Simulation summary

With an optimally tuned hybrid (PBE-based, with a spin-orbit correction), we obtain for MgHgTe2 (I-42d) a computed excess of the least direct gap over the band gap, by the optimally tuned hybrid of 0.00 eV.
Calculations on BaCuSiTe3 (Pc) with an optimally tuned hybrid (PBE-based, with a spin-orbit correction) yield a computed excess of the least direct gap over the band gap, by the optimally tuned hybrid of 0.12 eV.
Calculations on monoclinic As5 Cs1 S8 (Cm) with an optimally tuned hybrid (PBE-based, with a spin-orbit correction) yield a computed excess of the least direct gap over the band gap, by the optimally tuned hybrid of 0.34 eV.
With an optimally tuned hybrid (PBE-based), we obtain for orthorhombic CaTiO3 (Pnma) a computed excess of the least direct gap over the band gap, by the optimally tuned hybrid of 0.00 eV, a tuned share of exact exchange at short range of 23.4 % and a spread of the Wannier function that it's tuned on of 1.14 Å².